r2SCAN+rVV10 run on RbClF (I4/mmm) finished: formation energy from the elements = -2.06 eV per atom